DFT results

We ran r2SCAN+D3(BJ)-ATM on I6K2LiSc [I4/m] (remark: doubtful: it includes the strain energy of another functional's geometry) and found that its ΔE_f is -1.7 eV/atom.
When MoPt3Cu2 [P4/mmm] is calculated with PET-MAD-S 1.6 (machine-learned potential), the lowest optical phonon frequency at Γ (imaginary shown as negative) is 68.09 1/cm.
We ran r2SCAN+SOC on BaGe2Mg4Si [P4/mmm] and found that its theoretical energy gap is 0.0 eV.
When Au2Zn [C2/m] is calculated with HSE06, the mean density of states in a window of roughly ±0.4 eV centred on E_F is 0.232 states/eV per atom.
When CrRbS2 [R3m] (biaxial ε_∥ = +1%, (10-10) plane) is calculated with SevenNet-l3i5 (machine-learned potential) (remark: without LO-TO splitting), the highest-frequency Γ mode without LO–TO splitting is 290 1/cm.
We ran MACE-MPA-0 (machine-learned potential) on Au3Ca2Si [R-3m] and found that its VRH shear modulus G is 23.97 GPa, its aggregate Young's modulus Y (VRH) is 64.81 GPa, its c11 is 108.6 GPa, its c12 is 59.66 GPa, its c13 is 51.50 GPa and its c33 is 114.2 GPa.
We ran r2SCAN on Ruddlesden-Popper Ba2O4Sn (uniaxial strain ε = +1% along [001]) and found that its E_strained − E_unstrained is 0.727 meV/atom and its axial stress under uniaxial loading (tensile positive) is 1.527 GPa.
We ran HSE06 on Pb5S2Se2Te [R3m] and found that its average volume per atom is 29 Å^3/atom.
We ran r2SCAN+D3(BJ) on Br3I [P-1] (1 GPa) and found that its average volume per atom is 33 Å^3/atom.
We ran SevenNet-0+D3(BJ) (machine-learned potential) on ordered Mg0.25Zn0.25Cd0.5S0.5Se0.5 [Pm] and found that its bulk modulus is 56 GPa.
We ran SevenNet-l3i5 (machine-learned potential) on Ga3Al2Bi3Sb2 [C2] (+2.4% biaxial strain in the (001) plane) (remark: without LO-TO splitting) and found that its highest-frequency Γ mode without LO–TO splitting is 221 1/cm.
We ran PBEsol on GeO2 [I-4m2] and found that its lowest optical phonon frequency at Γ (imaginary shown as negative) is 15.45 1/cm.